Calculated properties

When an unsupported 6-cation-layer Hf0.5Zr0.5O2 (001) slab cleaved from the tetragonal P42/nmc phase (indexed with a = 3.6 Å, b = 3.6 Å, c = 5.2 Å, alternating Hf/Zr layers, coverage of 1 HF per 26 Å² surface cell on each side) is calculated with LDA on r2SCAN+rVV10 geometries (remark: not checked against measurements; the film left that phase as it relaxed, and what it became depends on the search; sensitive to the arrangement of H), the absolute vacuum-level difference between the two surfaces is 0.12 eV. We ran DFT-r2SCAN on an O atom (bonded to 3 Ga; 3.45 Å from the defect) at interstitial H (charge +1; as a hydroxyl; nearest metals Ga at 2.5 Å, In at 2.7 Å, In at 3.0 Å, Zn at 3.0 Å and Ga at 3.1 Å) in amorphous In-Ga-Zn oxide (In:Ga:Zn = 1:2:1) (remark: not checked against measurements; a learned potential made the glass; without the cell's charged background, about 0.2 eV higher per unit of positive charge; with the core hole its sign may differ) and found that its O 1s BE shift (initial state only) vs. mean O BE of the defect-free film is 0.22 eV and its change in the atom's initial-state O 1s binding energy on introducing the defect is 0.19 eV. When a near-interfacial B atom occupying one Si site in a stack of SiO2 on the polar planes of 4H-SiC (1.5 Å into the amorphous SiO2 from interface 2, the C face, (000-1), of 4H-SiC against SiO2, at a site bonded to 1 C + 3 O) is calculated with DFT-HSE06 (remark: one site in one model; this method missed its lab check), the effective correlation energy U for defect charge q = 0 is 0.86 eV. We ran PBEsol on HSE06 geometries on Bi on In's site in bixbyite In2O3 (Ia-3) (charge +1, spin 1/2, on the In site with 6 O at a mean 2.19 Å, about C2 symmetry, nucleus: In with 6 O at 2.15 to 2.20 Å, 3.89 Å from the atom with the most spin, mean of 2 alike) and found that its quadrupolar coupling constant CQ of ¹¹⁵In is 148 MHz and its atomic spin population (Voronoi partitioning) is 0.002 electrons. When the surface reaction Al(CH3CH(CH2)CH3)2(ads) + NiCl2(ads) → Al(CH3CH(CH2)CH3)2Cl(ads) + NiCl(ads) on Al-terminated NiAl(100) is calculated with r2SCAN+rVV10//rev-vdW-DF2 (remark: the same calculation in rev-vdW-DF2 missed its lab check), the E_act vs. separately adsorbed reactants is 0.68 eV. We ran DFT-r2SCAN on interstitial Re in WSi2 (I4/mmm) (remark: not checked against measurements; may not be converged with the cell's size) and found that its Re defect formation energy (reference: elemental bulk Re) is 8.34 eV. We ran transition-state theory with Eckart tunneling on CCSD(T)//ωB97X-D3(BJ) on the gas-phase conversion of PtCl2(CO)2 to Pt(SiCl3)Cl(CO)2 via silylation by SiHCl3 with release of HCl (remark: not checked against measurements; a lower saddle may exist; its basis overbinds saddles with such heavy atoms, so the barrier is probably too low) and found that its log₁₀[k∞(100 °C)/(cm³ molec⁻¹ s⁻¹)] is -32.8, its log₁₀[k∞(200 °C)/(cm³ molec⁻¹ s⁻¹)] is -29.1, its log₁₀[k∞(300 °C)/(cm³ molec⁻¹ s⁻¹)] is -26.7 and its log₁₀[k∞(400 °C)/(cm³ molec⁻¹ s⁻¹)] is -25.0. When Si solute at the bcc W Σ17(530)[001] STGB (interstitially segregated, 1.14 solute atoms per square nanometre) is calculated with LAK + Landauer transport (remark: the same calculation in r2SCAN missed its lab check on pure metals' clean boundaries; may not be converged), the excess specific resistance relative to the clean boundary is -0.12 fΩ m², the resistance-area product is 1.65 fΩ m², the mean electron reflectance is 54.8 % and the ballistic Landauer conductance per unit area is 0.3325 ×10¹⁵ S/m². When S at a vacancy of Al near Al on Cu's site in intermetallic CuAl2 (I4/mcm, #140) is calculated with DFT-PBEsol (remark: not checked against measurements), the formation energy relative to that of S on Cu's site is -0.27 eV. We ran r2SCAN+rVV10 on the etch step *GaF2 + *O + HF(g) + H2O(g) → *GaF2-F + *O-H + H2O(g) (HF splitting its H-F bond over GaF2 and O, with H2O as the proton's relay) on Ga2O3(010) (β phase) with a fluorinated surface of 2.9 terminal and 8.7 bridging F per square nanometre (at a site with one Ga that starts bonded to F at 1.75, F at 1.99, O at 1.87, O at 1.87 and O at 2.05 Å, 1.37 nm² cell) (remark: not checked against measurements; the surface is metastable, as it has a lower form) and found that its E(slab with both reactants co-adsorbed) − E(slab) − ΣE(isolated molecules) is -2.82 eV and its overall reaction energy (isolated reactants to isolated products) is -0.60 eV. We ran DFT-HSE06 on a C-for-B substitution complexed with a Mg-for-B substitution in c-BN (charge +1, spin 1/2, about Cs symmetry, nucleus: C with 4 N at 1.44 to 1.52 Å, part of the defect, 4.3 Å from the atom with the most spin) and found that its isotropic ¹³C hyperfine coupling constant is -0.36 MHz, its dipolar part of the ¹³C hyperfine interaction, (A∥ − A_iso)/2 is 0.30 MHz, its atomic spin population (Voronoi partitioning) is 0.001 electrons and its p contribution to the site's PAW-sphere spin magnetisation is 0.001 electrons. When the etch step F2(g) → F (on a further Si) + F (on the site's neighbour Si and the site's own Si), with the surface's Si-Si (the named bond) parted (the first reaction of F2 near the Si-Si back bond of (*Si)2(*SiF)SiF; biaxially strained by -2%) on Si(100)-(2×1), with one F on each dimer atom (1.14 nm² cell) is calculated with rev-vdW-DF2//r2SCAN+rVV10 (remark: r2SCAN+rVV10 missed its lab check on barriers; another bond may react more easily), the activation energy from the adsorbed state is -0.02 eV, the saddle-point energy relative to the separated-reactant asymptote is -0.18 eV, the Ea (reverse) is 5.32 eV and the overall activation barrier ΔE‡ (largest uphill difference between any state and a subsequent one) is 0.00 eV. We ran harmonic transition-state theory on rev-vdW-DF2 on the surface reaction Hf(NH3)Br(ads) → Hf(HBr)(NH2)(ads) on HfN(100) with Hf/N termination (remark: this method missed its lab check on barriers; the path's real top is probably higher; only an estimate, as no saddle converged; a reactant or product has no intact minimum) and found that its log10(k1/s⁻¹), forward step, T = 200 °C is -3.8, its log10(k1/s⁻¹), forward step, T = 300 °C is -0.9 and its log10(k1/s⁻¹), forward step, T = 400 °C is 1.1. We ran r2SCAN+rVV10//rev-vdW-DF2 on the reaction Zn(iPr-amd)(C2H5)* → Zn(iPr-amd)* + C2H5* on Cu(111) (iPr-amd: N,N'-diisopropylacetamidinate) (remark: this method puts whole depositions too far uphill) and found that its ΔrE for separately adsorbed species is 0.01 eV. When Fe on Al's site in InAl7N8 (Cm) (an ordered alloy, on the 2a site with 4 N neighbours at a mean 1.91 Å, with chemical potentials relative to the elements of -0.11 eV for Fe and -3.06 eV for Al) is calculated with r2SCAN with HSE06 band edges (remark: not checked against measurements), the defect formation energy ΔHD,q (q = +2, EF = EV) is -0.46 eV, the defect formation energy ΔHD,q (q = +1, EF = EV) is -0.36 eV, the defect formation energy ΔHD,q (q = 0, EF = EV) is 0.48 eV, the defect formation energy ΔHD,q (q = -1, EF = EV) is 3.82 eV, the defect formation energy ΔHD,q (q = -2, EF = EV) is 9.07 eV and the defect formation energy E^f for a mid-gap Fermi level is 0.48 eV. When the gas-phase abstraction Ir(acac)3 + OH → Ir(CH3C(O)CHC(CH2)O)(acac)2 + H2O (acac: acetylacetonate) is calculated with transition-state theory with Eckart tunneling on r2SCAN-D4//ωB97X-D3(BJ) (remark: not checked against measurements), the log₁₀[k∞(100 °C)/(cm³ molec⁻¹ s⁻¹)] is -9.3, the log₁₀[k∞(200 °C)/(cm³ molec⁻¹ s⁻¹)] is -9.4, the log₁₀[k∞(300 °C)/(cm³ molec⁻¹ s⁻¹)] is -9.8 and the log₁₀[k∞(400 °C)/(cm³ molec⁻¹ s⁻¹)] is -10.1. When a surface Si atom (bonded to 3 Co and Si, and to Hf of the adsorbate; level with the adsorbate-free surface's top heavy atom) beside intact adsorbed HfI4 on clean CoSi2(111) surface with Si–Co–Si trilayer termination (coverage 0.91 × 10¹⁴ cm⁻²) is calculated with RPBE ΔSCF on r2SCAN+rVV10 geometries (remark: its lab check passed, but had no case like this; at best metastable, as a reacted form is lower), the Si 2p3/2 BE (vs. EF, one-point calibration to experiment) is 98.86 eV and the EB(Si 2p3/2) − EB(substrate Si 2p3/2) is -0.63 eV. When an In atom (bonded to 5 O; 3.23 Å from the defect) at an O vacancy with one H 3.9 Å away (charge -1; as H on metal; the missing O was bonded to 2 In and 1 Zn; the metals nearest to the vacant site are Ga at 1.1 Å, Zn at 1.8 Å, Zn at 2.0 Å, In at 3.3 Å and Zn at 3.4 Å) in amorphous multicomponent oxide with In, Ga and Zn cations in a mole ratio of 3:1:1 is calculated with LAK on r2SCAN geometries (remark: such values missed their lab check, which had only other elements; a learned potential made the glass; it may ionize in a larger cell; metals trap two of the electrons, and in HSE06 such forms are almost never as stable as charge +1), the ¹¹⁵In NMR quadrupolar coupling parameter C_Q is 171 MHz. When the reaction Rh(acac)(CO)2* → Rh(CH3C(O)CHC(CH2)O)(CO)2* + H* on Rh(211) precovered with 1.7 acac per nm² (1.78 nm² cell, acac: acetylacetonate) is calculated with rev-vdW-DF2, the stretched C-H bond length in the TS geometry (bond breaking) is 1.64 Å, the TS imaginary mode frequency with a frozen slab (absolute value) is 560 cm-1, the net Bader charge of the adsorbate at the transition state is -0.88 e and the ZPE correction to the forward barrier is -0.25 eV. When the third transition state in the aqueous cleavage of the Si-Si bond of Si(OH)2-Si on an edge of a ten-atom cage cut from silicon and capped with H, as on a (100) face (a cluster model of silicon) by water (helped by H3PO4) (3 further explicit waters, etchant at 1 mol/L, associative path; at this point: H transfer) is calculated with ωB97M-V/SMD//B3LYP-D4, the net atomic charge of the silicon centre from intrinsic atomic orbitals is 1.57 e and the IAO partial charge of the leaving silicon atom is -0.30 e. When the Ta(CH3)3Cl2* → Ta(CH3)3Cl* + Cl* step on Si-terminated TaSi2(10-12) at a N(CH3)2 precoverage of 3.9 nm⁻² (cell cross-section 1.53 nm^2) is calculated with RPBE//rev-vdW-DF2, the transition-state energy referenced to the vapour-phase reactant is 2.56 eV. When the band of the antisymmetric N-H stretch of NH2 bonded to Si (2 modes per cell) at the reacting site after the step N-H* + HfCl4 → N-HfCl3* + HCl on β-Si3N4(10-10) with 4.5 NH2 and 4.5 NH per nm² (1.3 nm² cell) is calculated with r2SCAN+rVV10 (remark: such values missed their lab check in r2SCAN+rVV10; the product may have lower forms), the ν̃_harm of the band's lowest-wavenumber component is 3607 cm-1 and the ω_harm (highest mode of the band) is 3611 cm-1. We ran PBE0-D3(BJ)//ωB97X-D3(BJ) on the ligand-exchange reaction SiF4 + Si(CH3)3[N(CH3)2] → SiF3N(CH3)2 + SiF(CH3)3 in the gas phase (remark: not checked against measurements) and found that its enthalpy of activation at 298 K (singlet pathway, from separated reactants) is 60.9 kJ mol⁻¹. We ran RPBE//rev-vdW-DF2 on the reaction SiH3CH3* → CH3* + SiH3* on Co/Si-terminated CoSi(100) precovered with 6.8 CH3 per nm² (cell cross-section 1.17 nm^2) (remark: the layer rearranges into a higher form than its reference, and a lower one may exist; the clean surface was searched harder than the layer; the clean surface's value is doubtful) and found that its transition-state destabilization relative to the clean surface, both energies referenced to the gas (positive = less stable) is 1.79 eV. When a vacant O site near the interface between SiO2 and relaxed Si0.5Ge0.5(001) (z = 3.1 Å into a-SiO2 (z = 0 at interface 1), bonding neighbors: 2 Si) is calculated with TASK (remark: one site in one model; one charge is only metastable; not converged with the cell's size; the same calculation in HSE06 missed its lab check), the thermodynamic charge-state transition energy (+2/+1) from the valence band top of Si0.5Ge0.5 is -0.99 eV and the thermodynamic charge-state transition energy (+2/0) from the valence band top of Si0.5Ge0.5 is -1.92 eV. When gaseous AlH2Br (name: bromodihydridoaluminium) is calculated with binary-encounter-Bethe (BEB) theory on Hartree-Fock orbitals with an ωB97M-V threshold (remark: this method missed its lab check), the peak electron-impact TICS is 7.92 Å². We ran HSE06 ΔSCF on r2SCAN+rVV10 geometries on a C atom (in C5HF6O2; bonded to 3 F and C; C-F 1.33 to 1.35 Å, C-C 1.54 Å) of reacted hexafluoroacetylacetone (enol) (split into C5HF6O2 (on Y) and H (on O)) on fluorinated bixbyite-type Y2O3(111) with 3.1 F atoms/nm² in bridge sites (coverage 0.52 × 10¹⁴ cm⁻²) (remark: its lab check passed, but had no case like this; other products may be lower; less sure, as electrons probably drifted into a level that the hole pulls down) and found that its C 1s binding energy (referenced to the vacuum level of the adsorbate-free surface, calibrated to one measured line) is 297.77 eV. We ran B3LYP-D4/C-PCM on rupture of the Si–O linkage of Si(OSiH3)3-OSiH3 (a molecular model of SiO2) on attack by HF together with H3PO4 in water (3 additional explicit water molecules, 1 M preassociated etchant, associative pathway) (remark: this method missed its lab check) and found that its Gibbs free energy increase at 25 °C between the two points that define the ωB97M-V barrier is 76.8 kJ mol⁻¹. When an O atom (bonded to 2 Ga and 1 Zn at 1.87 to 1.96 Å) in amorphous multicomponent oxide with In, Ga and Zn cations in a mole ratio of 1:3:2 (pristine, quenched model 6) is calculated with r2SCAN with semicore states (remark: such values missed their lab check; a learned potential made the glass), the ¹⁷O QCC (C_Q) is 4.47 MHz. We ran DD-r2SCAN on a Ge-for-Ga substitution complexed with interstitial N in α-GaN (charge-state-specific ground-state geometry) (remark: not checked against measurements) and found that its charge-state transition level (+/0) referenced to the VBM is 2.06 eV, its d(ET − EV)/dp, +1/0 level is -2 meV/GPa and its pressure dependence of the (+1/0) level depth below EC, d(EC − ET)/dP is 40 meV/GPa. When a C antisite on the Si site complexed with a F-for-C substitution in 4H-SiC (on h-site Si and k-site C, then h-site C and h-site Si after taking an electron, spin moment 1 μB for charge -2 and 0 μB for charge -3, metastable state at charge -3) is calculated with DFT-HSE06 (remark: one charge is never the lowest (negative U); such energies were too low in their lab check), the vertical defect-to-conduction-band transition energy, initial charge -3 is 0.49 eV and the vertical emission energy for radiative hole capture at charge state -3 is 2.65 eV. We ran DD-r2SCAN on Hf on Al's site next to a vacancy of Al in θ-Al2O3 (C2/m) (in its lowest form at each charge) (remark: the spin is unsure; not checked against measurements) and found that its V_rel (q = 0) is 6.7 Å3.